Computed values

When tetragonal BeLi2GeS4 (space group I-4) is calculated with r2SCAN, the bulk over shear modulus is 1.91, the longitudinal sound speed is 5.88 km/s, the transverse sound speed is 3.27 km/s, the mean sound speed is 3.64 km/s, the Debye temperature is 410 K and the minimum lattice thermal conductivity is 0.99 W/(m K). When rhombohedral CeB2C (space group R-3m) is calculated with r2SCAN (remark: metallic, and in good metals electrons carry most of the heat), the bulk over shear modulus is 1.25, the longitudinal sound speed is 7.30 km/s, the transverse sound speed is 4.54 km/s, the mean sound speed is 5.00 km/s, the Debye temperature is 652 K and the minimum lattice thermal conductivity is 1.7 W/(m K). When monoclinic Au3SiP7 (space group P2_1/m) is calculated with r2SCAN, the bulk over shear modulus is 1.90, the longitudinal sound speed is 4.98 km/s, the transverse sound speed is 2.77 km/s, the mean sound speed is 3.09 km/s, the Debye temperature is 349 K and the minimum lattice thermal conductivity is 0.85 W/(m K). When cubic intermetallic TaMnFe4 (space group F-43m) is calculated with r2SCAN (remark: metallic, and in good metals electrons carry most of the heat), the bulk over shear modulus is 1.61, the longitudinal sound speed is 5.66 km/s, the transverse sound speed is 3.30 km/s, the mean sound speed is 3.66 km/s, the Debye temperature is 463 K and the minimum lattice thermal conductivity is 1.2 W/(m K). We ran r2SCAN+rVV10 on triclinic In2ZnTeS3 (space group P1) and found that its bulk over shear modulus is 2.05, its longitudinal sound speed is 3.73 km/s, its transverse sound speed is 2.03 km/s, its mean sound speed is 2.27 km/s, its Debye temperature is 227 K and its minimum lattice thermal conductivity is 0.49 W/(m K). When monoclinic intermetallic V2CuAl (space group P2_1/m) is calculated with r2SCAN (remark: metallic, and in good metals electrons carry most of the heat), the bulk over shear modulus is 2.68, the longitudinal sound speed is 6.31 km/s, the transverse sound speed is 3.15 km/s, the mean sound speed is 3.53 km/s, the Debye temperature is 445 K and the minimum lattice thermal conductivity is 1.3 W/(m K). We ran r2SCAN on VFeRuGa (space group F-43m) (remark: metallic, and in good metals electrons carry most of the heat) and found that its bulk over shear modulus is 1.63, its longitudinal sound speed is 6.19 km/s, its transverse sound speed is 3.60 km/s, its mean sound speed is 4.00 km/s, its Debye temperature is 512 K and its minimum lattice thermal conductivity is 1.4 W/(m K). When tetragonal intermetallic Y3Rh2Au (space group P4/mmm) is calculated with r2SCAN (remark: metallic, and in good metals electrons carry most of the heat), the bulk over shear modulus is 3.26, the longitudinal sound speed is 4.14 km/s, the transverse sound speed is 1.93 km/s, the mean sound speed is 2.17 km/s, the Debye temperature is 235 K and the minimum lattice thermal conductivity is 0.58 W/(m K). When Sr3LaIn4 (space group P4/mmm) is calculated with r2SCAN (remark: metallic, and in good metals electrons carry most of the heat), the bulk over shear modulus is 1.75, the longitudinal sound speed is 3.34 km/s, the transverse sound speed is 1.90 km/s, the mean sound speed is 2.12 km/s, the Debye temperature is 197 K and the minimum lattice thermal conductivity is 0.39 W/(m K). We ran r2SCAN on orthorhombic intermetallic YMgPt2Ga4 (space group Amm2) (remark: metallic, and in good metals electrons carry most of the heat) and found that its bulk over shear modulus is 2.35, its longitudinal sound speed is 4.33 km/s, its transverse sound speed is 2.26 km/s, its mean sound speed is 2.53 km/s, its Debye temperature is 288 K and its minimum lattice thermal conductivity is 0.72 W/(m K). When α-GaAgO2 is calculated with r2SCAN, the bulk over shear modulus is 3.31, the longitudinal sound speed is 5.56 km/s, the transverse sound speed is 2.58 km/s, the mean sound speed is 2.91 km/s, the Debye temperature is 378 K and the minimum lattice thermal conductivity is 1.1 W/(m K). When monoclinic intermetallic Sc5Ru (space group C2/m) is calculated with r2SCAN (remark: metallic, and in good metals electrons carry most of the heat), the bulk over shear modulus is 1.75, the longitudinal sound speed is 5.40 km/s, the transverse sound speed is 3.08 km/s, the mean sound speed is 3.42 km/s, the Debye temperature is 362 K and the minimum lattice thermal conductivity is 0.81 W/(m K). We ran r2SCAN+rVV10 on monoclinic SrYAgSe3 (strontium yttrium silver selenide) (space group P2_1/m) and found that its bulk over shear modulus is 1.87, its longitudinal sound speed is 3.92 km/s, its transverse sound speed is 2.19 km/s, its mean sound speed is 2.44 km/s, its Debye temperature is 245 K and its minimum lattice thermal conductivity is 0.53 W/(m K). When K2SrBe2F8 (space group R-3m) is calculated with r2SCAN, the bulk over shear modulus is 2.21, the longitudinal sound speed is 4.92 km/s, the transverse sound speed is 2.61 km/s, the mean sound speed is 2.92 km/s, the Debye temperature is 369 K and the minimum lattice thermal conductivity is 1.0 W/(m K). When hexagonal Y2CSb (space group P6_3/mmc) is calculated with r2SCAN (remark: metallic, and in good metals electrons carry most of the heat), the bulk over shear modulus is 1.93, the longitudinal sound speed is 5.11 km/s, the transverse sound speed is 2.83 km/s, the mean sound speed is 3.15 km/s, the Debye temperature is 334 K and the minimum lattice thermal conductivity is 0.76 W/(m K). We ran r2SCAN on ScRuIrSi2 (space group I-4m2) (remark: metallic, and in good metals electrons carry most of the heat) and found that its bulk over shear modulus is 2.03, its longitudinal sound speed is 6.11 km/s, its transverse sound speed is 3.33 km/s, its mean sound speed is 3.71 km/s, its Debye temperature is 442 K and its minimum lattice thermal conductivity is 1.1 W/(m K). We ran r2SCAN on tetragonal Y2MgRuC (yttrium magnesium ruthenium carbide) (space group P4/mmm) (remark: metallic, and in good metals electrons carry most of the heat) and found that its bulk over shear modulus is 1.64, its longitudinal sound speed is 6.02 km/s, its transverse sound speed is 3.49 km/s, its mean sound speed is 3.87 km/s, its Debye temperature is 425 K and its minimum lattice thermal conductivity is 0.99 W/(m K). We ran r2SCAN on SrMg4ZnIn2 (space group R-3m) (remark: metallic, and in good metals electrons carry most of the heat) and found that its bulk over shear modulus is 1.87, its longitudinal sound speed is 3.82 km/s, its transverse sound speed is 2.13 km/s, its mean sound speed is 2.37 km/s, its Debye temperature is 243 K and its minimum lattice thermal conductivity is 0.53 W/(m K). When TiF4 (space group Pnma) is calculated with r2SCAN+rVV10, the bulk over shear modulus is 1.56, the longitudinal sound speed is 4.42 km/s, the transverse sound speed is 2.60 km/s, the mean sound speed is 2.88 km/s, the Debye temperature is 361 K and the minimum lattice thermal conductivity is 0.95 W/(m K). When Mo2P (space group P21/m) is calculated with r2SCAN (remark: metallic, and in good metals electrons carry most of the heat), the bulk over shear modulus is 1.85, the longitudinal sound speed is 7.12 km/s, the transverse sound speed is 3.99 km/s, the mean sound speed is 4.44 km/s, the Debye temperature is 538 K and the minimum lattice thermal conductivity is 1.4 W/(m K). We ran r2SCAN on cubic intermetallic HfCoNiZn (space group F-43m) (remark: metallic, and in good metals electrons carry most of the heat) and found that its bulk over shear modulus is 2.25, its longitudinal sound speed is 4.83 km/s, its transverse sound speed is 2.55 km/s, its mean sound speed is 2.86 km/s, its Debye temperature is 356 K and its minimum lattice thermal conductivity is 0.97 W/(m K). When YCo3P2 (space group Pmmn) is calculated with r2SCAN (remark: metallic, and in good metals electrons carry most of the heat), the bulk over shear modulus is 1.73, the longitudinal sound speed is 6.80 km/s, the transverse sound speed is 3.89 km/s, the mean sound speed is 4.32 km/s, the Debye temperature is 547 K and the minimum lattice thermal conductivity is 1.5 W/(m K). We ran r2SCAN on trigonal AgAlS2 (silver aluminum sulfide) (space group P3m1) and found that its bulk over shear modulus is 2.54, its longitudinal sound speed is 5.34 km/s, its transverse sound speed is 2.71 km/s, its mean sound speed is 3.04 km/s, its Debye temperature is 343 K and its minimum lattice thermal conductivity is 0.86 W/(m K). When B-type Dy2O3 is calculated with r2SCAN, the bulk over shear modulus is 2.26, the longitudinal sound speed is 5.31 km/s, the transverse sound speed is 2.80 km/s, the mean sound speed is 3.13 km/s, the Debye temperature is 390 K and the minimum lattice thermal conductivity is 1.1 W/(m K). Measurements on Dy2O3 (Mn2O3 type, Ia-3) find a longitudinal speed of sound of 5.382 km/s (polycrystal, 298 K, resonance), a transverse speed of sound of 2.809 km/s (polycrystal, 298 K, resonance) and a Debye temperature of 377.9 K (polycrystal, 298 K, from elastic constants).